First-principles data

compound & space group & case & functional & remark & result & expt. \\
\hline
Hf$_{4}$CAs$_{4}$ & No. 139 & same cell size and shape as Hf$_{4}$CP$_{4}$ & PBEsol & - & mean distance to the nearest neighbour 2.409 Å; mean distance from the As site to its first shell of neighbours 2.648 Å & - \\
Ti$_{9}$Nb & No. 187 & [0001] axis strained uniaxially by +3% & PET-MAD-S 1.6 (machine-learned potential) & - & energy relative to the unstrained cell 7.314 meV/atom; uniaxial stress, positive in tension 4.344 GPa & - \\
NaZn$_{2}$ & No. 191 & - & revPBE & - & elastic Debye temperature 285.5 K & - \\
B1 GaP & - & - & MS2 & - & energy of formation 0.01 eV/atom & GaP (cubic, F-43m): formation enthalpy = -102 kJ/mol \\
SnGeBi$_{2}$Te$_{5}$ & No. 8 & [100] axis strained uniaxially by +1.2% & PET-MAD-S 1.6 (machine-learned potential) & - & energy relative to the unstrained cell 0.681 meV/atom; uniaxial stress, positive in tension 0.541 GPa & - \\
ZnSiN2 & P3m1 & +1.5% biaxial strain in the (0001) plane & GLLB-SC & - & theoretical smallest direct gap 1.654 eV & - \\
Co$_{2}$NiSi$_{6}$ & No. 139 & [100] axis strained uniaxially by -2% & PBE & - & density of states within about 0.2 eV of the Fermi level 0.256 states/eV per atom; energy relative to the unstrained cell 3.361 meV/atom; uniaxial stress, positive in tension -3.906 GPa & - \\
K2AgGaCl6 & Fm-3m & -1% biaxial strain in the (111) plane & PET-OMAD-S (machine-learned potential) & - & energy relative to the unstrained cell 0.640 meV/atom; mean in-plane stress, positive in tension -0.405 GPa & - \\
ordered InTe$_{0.5}$Se$_{0.25}$S$_{0.25}$ & No. 156 & +6.75% shear deformation between [0001] and [1-100] & PET-MAD-S 1.6+D3(BJ) (machine-learned potential) & - & energy relative to the unstrained cell 2.789 meV/atom; shear stress 0.150 GPa & - \\
BiFeO$_{2}$S & No. 99 & - & HSE06 & - & theoretical band gap 2.69 eV & - \\
hcp Pd & No. 194 & - & r2SCAN & - & bulk modulus 184 GPa & Pd (fcc, Fm-3m): bulk modulus = 180.8 GPa \\
ordered Hf$_{0.5}$Zr$_{0.5}$Se$_{2}$ & No. 11 & [100] axis strained uniaxially by -1% & PBEsol & - & mean electron mass 0.34 m_e & - \\
TiMoAl$_{4}$ & No. 38 & - & r2SCAN & - & density of states within about 0.2 eV of the Fermi level 0.564 states/eV per atom & - \\
W$_{2}$Mo & No. 139 & - & rSCAN & - & volume 15.7 Å³/atom & - \\
LiPbN & No. 131 & P = 1.5 GPa & PET-MAD-S 1.6 (machine-learned potential) & without LO-TO splitting & top optical phonon 761 cm-1 & - \\
ordered In$_{0.125}$Ga$_{0.875}$P & No. 156 & under biaxial strain of +3% in the (0001) plane & LDA & - & volume 21.2 Å³/atom & - \\